DFT results

| formula | case | method | remark | ¹⁴N isotropic hyperfine coupling constant [MHz] | ¹⁴N anisotropic hyperfine constant b (A∥ = a + 2b) [MHz] | e²Qq/h (¹⁴N) [MHz] | Voronoi atomic spin population ρ [electrons] |
|---|---|---|---|---|---|---|---|
| hexagonal GaN | Mn_Ga–V_N pair, charge -1, spin 2, about C1 symmetry, nucleus: N with 4 Ga at 1.94 to 1.95 Å, 4.31 Å from the atom with the most spin | DD-PBE0 on HSE06 geometries | may be spin-contaminated | -3.13 | -0.24 | 0.25 | -0.028 |